Relaxed structures from a DFT study of interstitial In near the interface of amorphous Al2O3 on amorphous InGaZn4O7

They can include metastable forms and reference structures, such as a clean host or a free molecule. Learned potentials proposed many of the starting structures, and made any amorphous part.

A periodic cell (Al52Ga11In12O155Zn44, charge +2, net moment 1 μB), relaxed in HSE06:
274
Lattice="11 0 0 0 11 0 0 0 25.5228" pbc="T T T"
Al 3.652 1.351 0.077
Zn 3.625 4.409 0.082
Zn 0.586 1.365 0.23
O 5.58 3.93 0.177
O 8.577 7.751 0.175
Al 10.71 4.605 0.337
Zn 2.229 7.004 0.404
Zn 10.527 7.907 0.449
Zn 5.109 8.646 0.39
Ga 6.67 0.498 0.506
O 7.003 9.723 0.582
In 7.595 5.808 0.677
O 3.22 8.861 0.783
Zn 8.643 2.298 1.428
O 3.014 5.627 1.43
O 6.037 7.193 1.411
O 3.993 1.878 1.72
O 10.451 1.564 1.843
O 6.899 1.364 2.107
O 7.798 3.985 2.07
O 10.88 4.498 2.121
O 0.889 7.607 2.07
In 7.759 8.445 2.124
In 5.752 3.199 2.288
Zn 4.489 6.528 2.383
Zn 1.381 5.701 2.584
O 8.699 6.594 2.556
Zn 2.38 8.913 2.642
Zn 10.736 10.904 2.823
O 9.549 9.361 2.955
O 1.699 10.7 3.04
Ga 3.075 0.968 3.066
Zn 0.354 2.813 3.165
O 4.901 4.88 3.313
Zn 10.504 7.693 3.519
In 8.959 4.833 3.649
O 3.814 7.911 3.622
O 6.971 9.564 3.655
O 4.436 0.004 3.823
Zn 6.349 0.624 3.841
O 2.198 2.462 3.799
O 5.548 2.524 4.38
Zn 5.276 8.969 4.447
O 1.965 5.47 4.452
In 3.452 3.879 4.629
Ga 8.663 9.992 4.611
O 10.228 3.41 4.697
O 10.289 0.153 4.8
Zn 5.771 5.742 4.845
O 0.962 8.382 4.818
O 9.979 6.321 5.039
Zn 2.638 7.301 5.083
Zn 1.039 10.333 5.231
O 7.594 5.027 5.285
O 7.681 0.406 5.361
O 6.372 7.386 5.579
Zn 4.321 0.558 5.684
In 0.392 4.854 5.756
O 8.948 8.628 5.822
Zn 9.428 1.557 5.916
Ga 8.143 6.862 5.934
O 4.653 4.652 6.08
O 2.465 0.298 6.166
In 6.464 3.239 6.178
O 5.013 9.748 6.22
In 10.794 7.953 6.554
O 1.821 3.63 6.685
O 3.266 7.697 6.86
Zn 6.63 10.776 6.895
O 5.423 1.456 7.041
Zn 1.541 1.708 6.989
O 8.203 2.468 7.135
Zn 5.381 8.119 7.235
Zn 2.918 9.621 7.319
O 0.826 9.507 7.383
O 0.54 6.193 7.461
O 10.73 1.506 7.571
O 8.704 6.867 7.765
Zn 4.667 5.117 7.964
O 6.229 4.021 8.195
Zn 2.314 6.837 8.266
O 6.782 9.583 8.403
Zn 9.7 2.875 8.519
Ga 1.962 3.871 8.533
Zn 0.068 10.833 8.53
Zn 4.238 1.206 8.556
O 5.593 6.737 8.552
Zn 6.982 2.34 8.775
Zn 7.287 5.604 8.824
O 2.59 2.172 8.912
O 3.875 10.308 8.897
Zn 10.198 5.751 8.986
O 3.105 5.159 9.137
In 8.34 8.476 9.165
O 0.386 4.039 9.419
O 8.766 4.448 9.35
O 9.564 10.107 9.64
O 5.687 1.364 9.932
O 2.207 7.776 9.9
Zn 5.688 10.2 10.007
O 8.582 2 10.058
O 1.233 10.993 10.152
O 10.297 7.138 10.389
Zn 5.519 7.255 10.407
O 7.502 7.093 10.457
In 2.867 9.609 10.616
Ga 8.571 0.317 10.737
In 2.169 1.709 10.966
Ga 8.409 3.627 11.085
Ga 0.972 7.262 11.119
Zn 3.436 5.103 11.194
O 4.733 8.827 11.22
O 7.215 10.266 11.242
O 6.593 3.827 11.334
Zn 10.917 10.128 11.263
Ga 5.394 2.418 11.389
Zn 0.395 4.334 11.378
O 3.705 3.176 11.56
O 3.41 0.27 11.828
O 9.596 4.843 11.834
Zn 8.85 6.89 11.828
O 4.896 6.124 11.945
O 1.658 5.755 12.042
O 0.658 2.556 12.131
O 0.959 8.804 12.108
O 9.693 0.241 12.208
Zn 6.379 5.201 12.737
O 8.425 2.534 12.883
Zn 4.696 7.839 12.967
Zn 7.614 9.734 13.005
O 5.588 1.552 13.114
Ga 10.132 1.845 13.095
Al 4.045 0.518 13.422
O 8.942 8.354 13.393
O 7.936 6.035 13.566
Zn 10.847 8.605 13.711
Zn 9.646 5.153 13.752
O 2.958 7.537 13.852
Zn 4.223 3.251 13.998
Al 1.965 6.069 13.977
Ga 7.069 2.335 14.11
O 6.268 8.389 14.073
Zn 1.478 2.668 14.15
O 2.661 4.437 14.237
O 0.18 6.643 14.202
O 3.113 1.67 14.255
O 6.111 3.982 14.299
O 0.112 1.183 14.439
O 10.531 3.661 14.414
O 4.155 10 14.377
Al 7.712 7.448 14.644
O 7.134 10.726 14.638
Al 2.802 8.903 14.936
O 1.177 9.59 14.857
Al 5.734 9.78 15.258
Al 0.306 10.95 15.586
O 7.821 1.925 15.789
O 9.633 10.324 15.948
Al 8.087 0.204 16.017
Al 5.859 4.793 15.955
O 4.325 5.705 15.999
O 1.81 6.042 16.008
O 6.823 6.453 16.003
Al 0.177 6.725 15.99
O 4.519 3.265 16.136
Al 10.726 3.713 16.125
Al 2.941 4.432 16.128
O 9.005 7.577 16.072
O 1.466 3.249 16.277
O 5.289 0.201 16.581
O 10.093 5.384 16.552
O 3.161 8.389 16.593
O 6.325 8.952 16.711
O 7.432 4.29 16.878
Al 8.292 5.865 16.899
O 0.333 8.231 17.03
Al 9.687 8.92 17.014
O 0.851 0.528 17.08
Al 4.816 1.831 17.099
O 9.862 2.866 17.334
Al 3.453 6.516 17.36
Al 1.596 1.986 17.532
Al 7.975 2.679 17.494
O 7.708 0.019 17.75
Al 6.361 7.548 17.805
Al 1.917 8.687 17.819
O 3.014 4.763 17.93
O 3.268 1.556 17.954
Al 6.054 10.302 17.989
O 6.171 2.436 18.142
O 4.982 6.61 18.41
O 7.767 6.585 18.46
O 2.334 7.193 18.645
O 9.434 9.447 18.669
O 2.252 10.046 18.846
O 1.112 2.956 18.939
In 10.785 6.046 18.855
O 8.689 1.942 19.123
O 5.987 8.861 19.087
Al 8.87 0.173 19.234
Al 10.198 2.935 19.203
Al 3.348 0.374 19.266
O 5.104 0.189 19.356
O 9.401 4.56 19.397
Al 2.573 4.13 19.482
Al 5.783 3.103 19.701
O 6.475 4.718 20
Al 5.206 5.954 20.041
O 3.991 3.126 20.093
Al 8.14 5.61 20.091
Al 10.005 8.67 20.111
O 10.632 0.2 20.204
O 1.174 5.24 20.175
O 0.736 8.45 20.197
Al 2.228 7.026 20.412
O 9.37 7.063 20.366
Al 1.185 10.195 20.386
O 3.587 5.61 20.617
Al 5.108 8.666 20.598
O 7.748 10.806 20.584
O 2.429 0.457 20.791
Al 6.118 0.384 20.912
O 10.644 2.825 21
O 3.378 8.358 21.003
O 5.945 2.115 21.144
O 5.897 7.154 21.163
Al 0.61 4.178 21.499
O 9.479 9.191 21.686
O 5.323 10.001 21.682
Al 10.83 1.231 21.779
Al 4.293 2.664 21.853
O 2.277 3.736 22.049
O 8.411 5.606 21.97
O 1.905 6.667 22.15
Al 9.051 7.325 22.167
O 0.813 10.28 22.337
Al 8.372 10.488 22.27
Al 3.329 5.334 22.536
Al 2.383 0.367 22.6
O 9.265 1.079 22.563
O 4.01 1.157 22.737
O 4.765 4.109 22.808
Al 3.047 8.072 22.803
O 10.802 4.809 22.935
O 6.84 0.365 22.99
O 1.143 1.657 23.019
O 7.653 7.953 23
Al 6.022 7.209 23.085
O 4.268 6.819 23.157
O 10.482 7.514 23.221
Al 8.96 4.634 23.323
O 7.596 3.401 23.369
Al 10.599 9.337 23.406
Al 5.088 10.585 23.401
O 3.226 9.874 23.459
Al 7.936 1.683 23.554
Al 0.853 6.367 23.644
Al 1.728 3.269 23.835
O 8.949 9.945 23.93
Al 6.085 4.226 24.007
O 2.309 5.09 24.079
O 5.757 8.869 24.084
O 6.609 5.879 24.185
O 1.976 7.88 24.228
Al 7.702 8.873 24.577
O 3.121 2.753 24.775
Al 2.133 9.591 25.029
O 5.063 0.409 25.087
O 0.468 3.195 25.138
O 9.104 4.753 25.107
O 0.317 9.54 25.076
O 8.021 1.495 25.273
O 0.36 6.168 25.395
O 2.2 0.34 25.517

A periodic cell (Al52Ga11In12O155Zn44, charge +1), relaxed in HSE06:
274
Lattice="11 0 0 0 11 0 0 0 25.5228" pbc="T T T"
O 2.196 0.333 0.012
Al 3.645 1.35 0.079
Zn 3.615 4.409 0.073
Zn 0.58 1.361 0.215
O 5.568 3.919 0.18
O 8.57 7.753 0.176
Al 10.705 4.603 0.336
Zn 2.228 6.996 0.395
Zn 10.522 7.911 0.437
Zn 5.102 8.642 0.387
Ga 6.666 0.5 0.506
O 7 9.724 0.583
In 7.589 5.812 0.675
O 3.214 8.854 0.784
Zn 8.64 2.298 1.432
O 3.011 5.626 1.432
O 6.031 7.196 1.419
O 3.99 1.875 1.723
O 10.451 1.563 1.843
O 6.895 1.364 2.109
O 7.793 3.986 2.073
O 10.88 4.497 2.121
O 0.884 7.607 2.075
In 7.757 8.448 2.123
In 5.746 3.199 2.288
Zn 4.483 6.527 2.388
Zn 1.378 5.705 2.584
O 8.691 6.595 2.558
Zn 2.376 8.91 2.639
Zn 10.742 10.904 2.824
O 9.547 9.366 2.951
O 1.699 10.696 3.044
Ga 3.072 0.965 3.069
Zn 0.352 2.811 3.163
O 4.893 4.879 3.32
Zn 10.5 7.696 3.524
O 3.811 7.913 3.627
In 8.955 4.834 3.651
O 6.969 9.568 3.653
O 4.434 0.006 3.83
Zn 6.345 0.63 3.848
O 2.196 2.461 3.801
O 5.562 2.529 4.379
O 1.963 5.471 4.453
Zn 5.28 8.962 4.453
In 3.445 3.878 4.64
Ga 8.66 9.997 4.606
O 10.225 3.407 4.695
O 10.287 0.154 4.8
O 0.95 8.375 4.828
Zn 5.768 5.734 4.852
O 9.977 6.312 5.038
Zn 2.63 7.307 5.088
O 7.593 5.027 5.29
Zn 1.024 10.322 5.254
O 7.684 0.408 5.365
O 6.366 7.381 5.582
Zn 4.317 0.542 5.696
In 0.39 4.849 5.756
O 8.945 8.622 5.802
Zn 9.435 1.557 5.927
Ga 8.137 6.862 5.939
O 4.653 4.644 6.088
O 2.461 0.284 6.173
In 6.469 3.231 6.186
O 5.03 9.746 6.222
In 10.777 7.941 6.568
O 1.825 3.626 6.677
O 3.265 7.705 6.861
Zn 6.639 10.778 6.906
O 5.424 1.453 7.034
Zn 1.552 1.701 7.008
O 8.213 2.471 7.143
Zn 5.388 8.127 7.25
Zn 2.902 9.617 7.342
O 0.807 9.508 7.377
O 0.545 6.185 7.459
O 10.736 1.504 7.575
O 8.722 6.885 7.763
Zn 4.677 5.113 7.974
O 6.244 4.026 8.195
Zn 2.321 6.827 8.264
O 6.792 9.579 8.411
Zn 9.718 2.879 8.54
Ga 1.969 3.872 8.529
Zn 0.064 10.83 8.544
Zn 4.258 1.199 8.563
O 5.6 6.737 8.553
Zn 7.007 2.36 8.799
Zn 7.298 5.609 8.847
O 2.6 2.166 8.883
O 3.879 10.303 8.903
Zn 10.208 5.748 9
O 3.111 5.157 9.133
In 8.357 8.484 9.195
O 0.393 4.039 9.416
O 8.775 4.453 9.369
O 9.571 10.12 9.655
O 5.704 1.367 9.933
O 2.204 7.775 9.888
Zn 5.7 10.198 10.025
O 8.595 2.01 10.067
O 1.248 10.985 10.143
O 10.297 7.146 10.386
Zn 5.528 7.245 10.415
O 7.512 7.086 10.458
In 2.87 9.595 10.632
Ga 8.582 0.332 10.758
In 2.192 1.703 10.943
Ga 8.423 3.632 11.122
Ga 0.973 7.265 11.119
Zn 3.43 5.105 11.222
O 4.744 8.822 11.218
O 6.599 3.841 11.325
Zn 10.94 10.167 11.304
O 7.233 10.262 11.251
Ga 5.406 2.428 11.392
Zn 0.403 4.33 11.398
O 3.713 3.174 11.521
O 3.431 0.269 11.816
Zn 8.86 6.876 11.846
O 9.612 4.845 11.871
O 4.905 6.121 11.95
O 1.66 5.762 12.037
O 0.682 2.535 12.081
O 0.988 8.814 12.092
O 9.701 0.266 12.222
Zn 6.391 5.201 12.751
O 8.405 2.509 12.869
Zn 4.726 7.839 12.977
Zn 7.659 9.749 13.022
O 5.602 1.552 13.104
Ga 10.15 1.89 13.118
Al 4.067 0.519 13.41
O 8.98 8.368 13.402
O 7.942 6.058 13.538
Zn 10.895 8.609 13.733
Zn 9.696 5.205 13.83
O 2.986 7.54 13.848
Zn 4.239 3.261 14.042
Al 1.97 6.092 14.018
Ga 7.074 2.323 14.12
Zn 1.508 2.646 14.12
O 6.298 8.406 14.069
O 2.67 4.446 14.229
O 0.212 6.681 14.22
O 3.144 1.673 14.25
O 10.559 3.554 14.276
O 6.12 3.975 14.311
O 0.155 1.146 14.409
O 4.185 10.004 14.359
Al 7.737 7.455 14.645
O 7.147 10.745 14.648
O 1.239 9.644 14.799
Al 2.829 8.912 14.924
Al 5.748 9.785 15.256
Al 0.335 10.944 15.586
O 7.845 1.935 15.804
Al 8.104 0.209 16.033
Al 10.678 3.666 16.008
Al 5.854 4.8 15.969
O 4.32 5.712 16.001
O 1.799 6.038 16.001
O 6.833 6.445 15.97
O 9.65 10.348 15.952
Al 2.916 4.453 16.133
O 9.886 5.298 16.076
Al 0.125 6.69 16.068
O 9.001 7.614 16.1
O 4.513 3.272 16.152
O 1.438 3.269 16.252
O 5.292 0.209 16.579
O 3.199 8.402 16.577
O 6.292 8.94 16.713
O 7.379 4.291 16.92
Al 8.293 5.851 16.868
O 0.392 8.347 16.924
Al 9.729 8.938 17.017
O 0.839 0.569 17.077
Al 4.815 1.833 17.11
O 9.863 2.939 17.326
Al 3.468 6.528 17.37
Al 1.587 2.024 17.525
Al 7.979 2.702 17.507
Al 6.374 7.544 17.813
Al 1.935 8.7 17.783
O 7.708 10.978 17.753
O 3.258 1.567 17.949
O 3.011 4.773 17.935
Al 6.044 10.289 17.982
O 6.171 2.415 18.165
O 4.997 6.601 18.412
O 7.758 6.564 18.446
O 2.384 7.238 18.645
In 10.801 5.973 18.7
O 9.471 9.441 18.682
O 2.229 10.054 18.836
O 1.113 2.971 18.947
O 8.722 1.909 19.083
O 5.989 8.858 19.098
Al 8.886 0.148 19.233
Al 10.202 2.942 19.204
O 5.082 0.176 19.346
Al 3.325 0.377 19.255
O 9.374 4.518 19.445
Al 2.566 4.159 19.494
Al 5.772 3.111 19.708
O 6.464 4.718 20.02
Al 5.202 5.957 20.048
O 3.98 3.129 20.1
Al 8.152 5.606 20.085
Al 10.007 8.607 20.108
O 10.641 0.21 20.219
O 1.167 5.267 20.177
O 0.739 8.432 20.22
Al 2.178 7.039 20.399
O 9.323 7.047 20.392
Al 1.175 10.183 20.386
O 3.581 5.61 20.622
Al 5.09 8.668 20.599
O 7.747 10.811 20.582
O 2.428 0.447 20.792
Al 6.108 0.377 20.883
O 10.65 2.828 21.008
O 3.363 8.363 21.012
O 5.933 2.104 21.143
O 5.878 7.161 21.175
Al 0.595 4.205 21.483
O 9.487 9.191 21.679
O 5.319 10.007 21.679
Al 10.828 1.239 21.775
Al 4.284 2.659 21.853
O 8.386 5.595 22
O 2.259 3.74 22.055
O 1.898 6.666 22.157
Al 9.031 7.31 22.17
O 0.826 10.259 22.346
Al 8.375 10.485 22.262
Al 3.316 5.337 22.53
Al 2.379 0.355 22.597
O 9.264 1.079 22.566
O 4 1.157 22.747
O 4.753 4.103 22.815
Al 3.036 8.07 22.8
O 10.798 4.807 22.942
O 6.842 0.355 23.006
O 1.139 1.642 23.028
O 7.641 7.953 23.005
Al 6.01 7.209 23.086
O 4.255 6.819 23.169
O 10.466 7.506 23.23
Al 8.959 4.621 23.327
O 7.587 3.391 23.385
Al 10.595 9.33 23.391
Al 5.087 10.59 23.398
O 3.228 9.872 23.47
Al 7.935 1.673 23.559
Al 0.841 6.364 23.641
Al 1.714 3.268 23.825
O 8.949 9.942 23.926
Al 6.077 4.223 24.009
O 2.303 5.09 24.086
O 5.75 8.872 24.088
O 6.585 5.881 24.202
O 1.964 7.882 24.23
Al 7.696 8.878 24.573
O 3.098 2.75 24.784
Al 2.126 9.589 25.028
O 5.06 0.413 25.091
O 0.453 3.191 25.133
O 9.097 4.751 25.113
O 0.309 9.542 25.074
O 8.028 1.488 25.28
O 0.355 6.167 25.399

A periodic cell (Al52Ga11In11O155Zn44), relaxed in r2SCAN:
273
Lattice="11 0 0 0 11 0 0 0 25.5228" pbc="T T T"
Al 3.606 1.378 0.044
Zn 3.55 4.418 0.043
Zn 0.538 1.355 0.176
O 5.5 3.905 0.179
O 8.541 7.769 0.176
Al 10.662 4.602 0.36
Zn 2.235 6.972 0.365
Zn 10.499 7.921 0.448
Zn 5.072 8.646 0.389
Ga 6.633 0.517 0.519
O 6.992 9.748 0.587
In 7.537 5.834 0.673
O 3.191 8.854 0.795
Zn 8.61 2.316 1.424
O 2.978 5.617 1.446
O 5.993 7.216 1.448
O 3.942 1.879 1.709
O 10.42 1.568 1.824
O 6.868 1.373 2.129
O 7.751 3.992 2.07
O 0.862 7.607 2.111
In 7.739 8.464 2.12
O 10.841 4.48 2.151
In 5.695 3.2 2.275
Zn 4.448 6.522 2.396
Zn 1.346 5.708 2.593
O 8.677 6.608 2.579
Zn 2.36 8.891 2.627
Zn 10.708 10.898 2.764
O 9.541 9.365 2.945
O 1.667 10.676 3.042
Ga 3.05 0.953 3.056
Zn 0.328 2.775 3.168
O 4.854 4.876 3.329
Zn 10.472 7.681 3.542
In 8.943 4.817 3.641
O 3.787 7.913 3.635
O 6.952 9.597 3.654
O 2.153 2.422 3.82
O 4.395 10.985 3.837
Zn 6.304 0.629 3.863
O 5.501 2.516 4.38
Zn 5.279 8.936 4.441
O 1.95 5.453 4.458
Ga 8.653 10.019 4.595
O 10.195 3.352 4.713
In 3.428 3.831 4.676
O 10.291 0.163 4.775
Zn 5.744 5.729 4.834
O 0.917 8.37 4.875
O 9.957 6.293 5.044
Zn 2.601 7.295 5.084
Zn 1.043 10.322 5.134
O 7.569 4.999 5.286
O 7.681 0.441 5.36
O 6.353 7.369 5.554
Zn 4.289 0.475 5.726
In 0.377 4.807 5.755
O 8.925 8.633 5.781
Zn 9.447 1.559 5.909
Ga 8.13 6.86 5.903
O 4.658 4.637 6.106
O 2.429 0.186 6.185
In 6.463 3.22 6.179
O 5.112 9.742 6.206
In 10.745 7.94 6.623
O 1.825 3.551 6.665
O 3.267 7.713 6.839
Zn 6.676 10.779 6.918
O 5.409 1.442 7.032
Zn 1.536 1.615 7.019
O 8.221 2.445 7.156
Zn 5.334 8.133 7.236
O 0.584 6.135 7.44
Zn 2.772 9.564 7.447
O 10.724 1.439 7.598
O 0.765 9.438 7.561
O 8.755 6.89 7.725
Zn 4.715 5.102 7.984
O 6.289 4.025 8.222
Zn 2.357 6.772 8.233
Zn 9.756 2.833 8.529
Ga 2.005 3.799 8.525
O 5.629 6.752 8.522
O 6.789 9.63 8.463
Zn 4.259 1.144 8.57
Zn 0.072 10.824 8.692
Zn 7.021 2.304 8.761
Zn 7.344 5.625 8.798
O 2.578 2.071 8.865
O 3.825 10.276 8.926
Zn 10.323 5.704 8.967
O 3.141 5.098 9.104
In 8.345 8.463 9.18
O 8.851 4.459 9.281
O 0.45 3.942 9.48
O 9.529 10.089 9.711
O 5.732 1.377 9.905
O 2.366 7.691 9.858
O 8.629 2.021 10.112
Zn 5.69 10.208 10.088
O 10.457 7.06 10.324
O 1.118 10.989 10.342
O 7.566 7 10.431
Zn 5.559 7.252 10.392
In 2.824 9.581 10.708
Ga 8.556 0.311 10.777
In 2.171 1.687 10.966
Ga 8.46 3.708 10.991
Ga 1.109 7.243 11.108
Zn 3.492 5.098 11.182
O 4.773 8.813 11.213
Ga 5.426 2.442 11.364
O 3.722 3.167 11.425
O 6.674 3.828 11.384
Zn 0.451 4.388 11.429
O 7.154 10.385 11.382
Zn 10.758 9.827 11.487
O 3.569 0.321 11.74
Zn 9.011 6.876 11.811
O 9.628 4.826 11.884
O 4.95 6.121 11.928
O 1.767 5.724 12.024
O 1.256 8.789 12.06
O 9.705 0.303 12.232
O 0.721 2.615 12.281
O 9.402 8.645 12.586
Zn 6.418 5.245 12.768
Zn 4.773 7.869 12.962
O 5.672 1.637 13.112
Ga 10.203 1.778 13.085
Zn 7.785 9.642 13.069
O 8.618 2.76 13.189
Al 4.155 0.53 13.36
O 7.976 6.156 13.559
Zn 9.25 4.708 13.822
O 3.067 7.574 13.848
Al 2.087 6.113 13.986
O 6.367 8.403 14.04
Zn 10.759 8.501 13.996
Zn 1.699 2.782 14.062
Zn 4.396 3.246 14.112
O 3.212 1.672 14.192
Ga 7.123 2.311 14.206
O 2.825 4.454 14.172
O 0.347 6.669 14.18
O 4.23 10.02 14.3
O 6.263 4.041 14.373
O 1.244 9.884 14.634
O 7.157 10.791 14.611
O 10.957 1.518 14.715
Al 7.585 7.348 14.856
Al 2.786 8.998 14.85
O 10.65 4.267 15.002
Al 5.767 9.801 15.239
O 9.02 8.176 15.403
Al 0.129 5.859 15.774
O 7.841 1.937 15.9
Al 0.328 10.819 15.865
Al 10.892 2.765 16.021
O 4.378 5.698 16.006
O 1.889 5.932 15.995
Al 8.031 0.191 16.095
Al 3.039 4.418 16.143
Al 5.969 4.875 16.057
O 9.607 10.51 16.063
O 1.69 3.164 16.208
O 4.624 3.244 16.158
O 6.811 6.51 16.166
O 3.172 8.478 16.498
O 5.326 0.217 16.563
O 6.314 8.957 16.697
Al 9.745 8.824 16.892
O 0.474 9.116 16.918
O 7.441 4.321 17.006
O 10.004 6.369 16.995
O 0.567 1.085 17.053
Al 4.905 1.828 17.151
O 9.85 3.317 17.291
Al 3.422 6.519 17.346
Al 7.997 2.714 17.566
Al 1.777 2.142 17.653
Al 8.662 5.468 17.685
Al 6.367 7.487 17.768
Al 1.958 8.784 17.762
O 7.641 10.998 17.819
O 3.352 1.525 17.981
O 3.083 4.726 17.951
Al 6.023 10.257 17.999
O 6.209 2.439 18.244
O 4.942 6.607 18.397
O 7.652 6.614 18.644
O 2.323 7.274 18.556
O 9.39 9.339 18.626
O 2.228 10.146 18.823
O 8.918 1.881 18.951
O 1.148 3.027 19.005
Al 10.226 3.167 19.118
O 5.894 8.842 19.078
Al 8.918 0.11 19.18
O 9.089 4.591 19.245
Al 3.365 0.382 19.334
O 5.114 0.196 19.366
Al 2.522 4.278 19.544
Al 5.719 3.142 19.764
Al 5.149 5.992 20.038
Al 9.96 8.502 20.047
O 3.927 3.119 20.147
O 6.385 4.735 20.117
O 1.091 5.367 20.075
Al 8.079 5.677 20.226
O 0.694 8.458 20.151
O 10.668 0.255 20.268
Al 1.952 7.035 20.297
Al 1.164 10.176 20.42
O 9.312 6.996 20.504
O 3.533 5.615 20.618
Al 5.003 8.678 20.584
O 7.776 10.858 20.568
O 2.437 0.441 20.835
Al 6.129 0.375 20.9
O 10.519 3.057 20.954
O 3.266 8.383 20.965
O 5.913 2.103 21.185
O 5.816 7.19 21.19
Al 0.526 4.42 21.423
Al 10.732 1.451 21.662
O 9.504 9.199 21.651
O 5.28 10.016 21.675
Al 4.268 2.647 21.881
O 2.14 3.824 22.047
O 8.299 5.603 22.09
O 1.799 6.688 22.137
Al 9.006 7.34 22.214
Al 8.415 10.512 22.23
O 0.936 10.088 22.392
O 9.231 1.16 22.54
Al 3.249 5.377 22.504
Al 2.329 0.341 22.619
Al 2.931 8.104 22.744
O 3.947 1.173 22.807
O 4.68 4.115 22.836
O 1.051 1.646 22.947
O 6.829 0.344 22.997
O 10.746 4.859 22.971
O 7.598 7.981 23.014
Al 5.944 7.249 23.086
O 4.176 6.867 23.152
O 10.406 7.525 23.314
O 7.529 3.405 23.417
Al 8.928 4.615 23.361
Al 10.604 9.336 23.399
Al 5.052 10.583 23.403
O 3.241 9.867 23.504
Al 7.887 1.685 23.559
Al 0.792 6.388 23.667
Al 1.62 3.298 23.772
O 8.954 9.974 23.909
Al 6.016 4.249 24.01
O 2.255 5.129 24.098
O 5.726 8.895 24.111
O 6.486 5.918 24.237
O 1.912 7.892 24.24
Al 7.682 8.916 24.562
O 2.992 2.767 24.77
Al 2.105 9.588 25.028
O 5.037 0.439 25.097
O 0.368 3.189 25.105
O 9.05 4.756 25.146
O 0.28 9.566 25.122
O 8.005 1.492 25.285
O 0.324 6.167 25.445
O 2.165 0.344 25.508
